r2SCAN meta-GGA gives UNi4P2 [P4_2/mnm, #136] a closest Ni–P contact distance of 2.30 Å and a closest U–P contact distance of 2.79 Å.
r2SCAN meta-GGA predicts that Pd4AgB [Immm, #71] has a first-neighbor distance r(B–B) of 1.82 Å, a closest Pd–B contact distance of 2.08 Å and a closest Pd–Ag contact distance of 2.78 Å.